Within DFT (PBEsol), In3Li in Pm-3m (on the lattice of In3Ga) (remark: doubtful: the k-mesh, or the interpolation on it, may be too coarse) is found to have a density of states within about 0.2 eV of the Fermi level of 0.480 states/eV per atom and a mean Fermi velocity of 10.13 10⁵ m/s.
CaIrLaRuSn2 in Pmm2 was studied in r2SCAN+rVV10+SOC, where its density of states within about 0.4 eV of the Fermi level equals 0.543 states/eV per atom and its energy of mixing from CaLaRu2Sn2 and CaLaIr2Sn2 in the P4mm structure equals -12.80 meV/atom.
trifluorophosphine in Ama2 (at 1 GPa) was studied in r2SCAN+D3(BJ)-ATM, where its volume equals 15.6 Å³/atom.
Within RPA@r2SCAN, AlInSb2 in P-4m2 is found to have an energy of mixing from InSb and AlSb in the F-43m structure of 12.49 meV/atom.